Simulation summary

anatase polymorph of TiO2 with 3 P and 1 Li incorporated substitutionally at Ti sites for every 16 formula units, lowest-energy configuration found, zero stress, space group P1, axes of the ideal anatase cell with a ≤ b by DFT-LDA (remark: the same calculation in PBEsol on the r2SCAN+rVV10 structure missed its lab check) -> high-frequency dielectric constant along a 5.39, ion-clamped dielectric constant along b 5.25, c-axis electronic dielectric constant 4.99
Si-doped AlP (F-43m, 7.6×10²⁰ cm⁻³, 3.12% of Al sites substituted), non-SOC calculation, ordered array of neutral impurities, host at its undoped r2SCAN lattice constants by LAK on r2SCAN geometries (remark: not checked against measurements) -> Fermi level relative to the conduction band minimum in the rigid-band model of the undoped host with the same number of electrons 0.324 eV, Fermi-level DOS of the undoped crystal in the rigid-band approximation (RBA) at the same electron density n 4.1e+21 per eV per cm³
amorphous In-Ga-Zn-O (In:Ga:Zn = 10:1:1), In atom (neighbours O at 2.08, 2.10, 2.17, 2.19 and 2.23 Å; nearest metal Zn at 3.15 Å; 2.33 Å from the defect) at an O vacancy (charge +2; the missing O was bonded to 2 In and 1 Zn; nearest metals Zn at 1.9 Å, In at 2.2 Å, In at 2.3 Å, In at 3.2 Å and In at 3.5 Å) by HSE06 on r2SCAN geometries (remark: such values missed their lab check, which had only other elements; a learned potential made the glass) -> ¹¹⁵In C_Q 238 MHz, quadrupole asymmetry parameter η 0.31
AlN(10-10) facet whose top Al atoms each carry one OH and whose top N atoms each carry one H, etch step *Al + *NH + HF(g) + HF(g) → *Al-F + *NH-H + HF(g) (HF splitting its H-F bond over Al and NH, with a second HF as the proton's relay), simulation cell of 0.93 nm² by r2SCAN+rVV10 (remark: other bonds change too; the saddle covers only a later part of the step; the surface is metastable, as it has a lower form) -> calculated thin-slab band gap including surface states at the transition state 5.04 eV
reaction AlH2(N(CH3)3)* → AlH2* + N(CH3)3* on Al/Cu-terminated η2-CuAl(001) (axes b < c < a) by rev-vdW-DF2 -> d_TS(Al-N), breaking bond 3.18 Å, abs(ν_imag) at the TS, rigid slab 22 cm^-1, net atomic Bader charges summed over the adsorbate in the transition state -0.54 e, zero-point energy correction to the forward activation energy -0.09 eV
AsGaIn≡As• centre near the interface of Al2O3 on As-terminated In0.5Ga0.5As(001), 1.3 Å into the In0.5Ga0.5As from interface 1, the upper As-terminated (001) face of In0.5Ga0.5As against Al2O3, total charge 0, reaction: As• + NH3 → As-NH2 + H by LC-ωPBE (remark: one path at one site in one model; the dangling bond's spin starts on another atom; the released atom ends up bonded, not free; an end point may not be fully relaxed; may include a change elsewhere in the stack; more than one step, with one saddle converged; the path dips below its end; not checked against measurements) -> activation energy of the reverse reaction 0.54 eV
wurtzite Al0.67Sc0.33N(0001) thin-film capacitor with its top and bottom Mo(110) electrodes shorted together, 8 cation planes thick, ordered alloy with zigzag chains of the rarer cation, bcc Mo strained to fit the film, abrupt single-domain model, with Pt in place of the metal of the electrode's first plane at its top interface, polarized away from the top interface by r2SCAN+rVV10 (remark: not checked against measurements; an electrode reconstructed) -> normalized out-of-plane polarization P/P_bulk in the middle of the film 97 %
m-HfO2, In-on-Hf substitution neighboring a Ta-on-Hf substitution, charge -1, spin 1/2, about C1 symmetry, nucleus: Ta with 7 O at 2.01 to 2.23 Å, part of the defect and with the most spin by HSE06 hybrid DFT -> Voronoi spin population of the atom 0.685 electrons, s contribution to the site's PAW-sphere spin magnetisation 0.081 electrons, site-projected net spin of p character (PAW sphere) 0.002 electrons, atomic d spin population ρ_d (PAW sphere) 0.678 electrons, f-electron spin density integrated over the atomic PAW sphere 0.001 electrons